Computed values

DFT (LDA) predicts that a hexagonal Mg5Cu(10-10) slab (P-62m) (t_film = 9.2 Å) has a density of states N(E) averaged over approximately EF ± 0.2 eV of 0.419 states/eV per atom.

hybrid DFT (HSE06) predicts that the (101) surface of La5Cu4Zn (P4/mmm) (7.1 Å film) (remark: doubtful) has a density of states N(E) averaged over approximately EF ± 0.2 eV of 0.822 states/eV per atom.

TASK gives a monoclinic InAlPSb(010) slab (P21/m) (t_film = 9.9 Å) a density of states N(E) averaged over approximately EF ± 0.2 eV of 0.276 states/eV per atom.

r2SCAN+SOC gives the (110) surface of YCuP (I41md) (6.9 Å film) a density of states N(E) averaged over approximately EF ± 0.2 eV of 0.425 states/eV per atom.

hybrid DFT (HSE06) predicts that a (110) thin film of NiFe (roughly 10 Å in thickness, corresponding to a {110} face of the cubic parent) has a density of states N(E) averaged over approximately EF ± 0.2 eV of 0.261 states/eV per atom, a spin polarization ratio near the Fermi energy of 9.37 % and a maximum local spin moment of 3.329 Bohr magnetons.

hybrid DFT (HSE06) predicts that tetragonal PrMnGe (P4/nmm) has a density of states N(E) averaged over approximately EF ± 0.2 eV of 0.528 states/eV per atom, a spin polarization ratio near the Fermi energy of -30.27 % and a maximum local spin moment of 3.746 Bohr magnetons.

DFT-PBEsol predicts that a hexagonal ZrTi5(10-10) slab (P-62m) (t_film = 13.3 Å) has a density of states N(E) averaged over approximately EF ± 0.2 eV of 1.415 states/eV per atom.

r2SCAN+SOC gives tetragonal BaZn2InSn (P4/nmm) a density of states N(E) averaged over approximately EF ± 0.2 eV of 0.322 states/eV per atom.

DFT-PBEsol gives the (100) surface of Mo3IrPt2 (P2/m) (14.6 Å film) a density of states N(E) averaged over approximately EF ± 0.2 eV of 0.715 states/eV per atom.

hybrid DFT (HSE06) predicts that a tetragonal BaNiSi(100) slab (P4/nmm) (t_film = 6.0 Å) has a density of states N(E) averaged over approximately EF ± 0.2 eV of 0.432 states/eV per atom.

DFT-PBEsol predicts that the (001) surface of Ir2Si (Pnma) (7.6 Å film) has a density of states N(E) averaged over approximately EF ± 0.2 eV of 0.664 states/eV per atom.

r2SCAN+rVV10 gives the (111) surface of Pd (Fm-3m) (8.9 Å film) a density of states N(E) averaged over approximately EF ± 0.2 eV of 2.289 states/eV per atom.

HSE12s gives tetragonal WMo (P4/nmm) a density of states N(E) averaged over approximately EF ± 0.2 eV of 0.397 states/eV per atom.

r2SCAN+D3(BJ) gives ScHfIrCu (F-43m) a density of states N(E) averaged over approximately EF ± 0.2 eV of 0.621 states/eV per atom and a mean magnitude of the group velocity on the Fermi surface of 4.279 10⁵ m/s.

DFT (LDA) gives tetragonal NbNi (P4/mmm) a density of states N(E) averaged over approximately EF ± 0.2 eV of 0.906 states/eV per atom and a mean magnitude of the group velocity on the Fermi surface of 4.502 10⁵ m/s.

DFT (LDA) gives monoclinic Ti2TaW2Mo4 (C2/m) a density of states N(E) averaged over approximately EF ± 0.2 eV of 0.733 states/eV per atom.

HSE03 gives tetragonal Ta3Au (P4/mmm) a density of states N(E) averaged over approximately EF ± 0.2 eV of 0.736 states/eV per atom and a mean magnitude of the group velocity on the Fermi surface of 4.299 10⁵ m/s.

DFT (r2SCAN) predicts that an orthorhombic Zr3AuC(110) slab (Cmcm) (t_film = 9.7 Å) has a density of states N(E) averaged over approximately EF ± 0.2 eV of 0.658 states/eV per atom.

DFT-PBEsol gives the (001) surface of Mg5MnPt6 (Immm) (6.2 Å film) (remark: doubtful) a density of states N(E) averaged over approximately EF ± 0.2 eV of 0.442 states/eV per atom.

hybrid DFT (HSE06) predicts that the (11-20) surface of Co2Pd3Ni (P3m1) (7.9 Å film) has a density of states N(E) averaged over approximately EF ± 0.2 eV of 0.303 states/eV per atom, a spin polarization ratio near the Fermi energy of -34.82 % and a maximum local spin moment of 2.279 Bohr magnetons.

DFT (r2SCAN) gives tetragonal CeOsSi3 (I4mm) a density of states N(E) averaged over approximately EF ± 0.2 eV of 0.665 states/eV per atom.

DFT (r2SCAN) predicts that a tetragonal In3Ga2Te5(100) slab (I4/mmm) (t_film = 8.6 Å) (remark: doubtful) has a density of states N(E) averaged over approximately EF ± 0.2 eV of 0.315 states/eV per atom.

HISS predicts that a monoclinic TiBi4(001) slab (C2/c) (t_film = 9.0 Å) has a density of states N(E) averaged over approximately EF ± 0.2 eV of 0.464 states/eV per atom.

DFT (r2SCAN) predicts that a (100) film of Mo2RuNi (about 8 Å thick ({110} on the underlying tetragonal axes), with Pt for the outermost Ni) has a density of states N(E) averaged over approximately EF ± 0.2 eV of 0.858 states/eV per atom.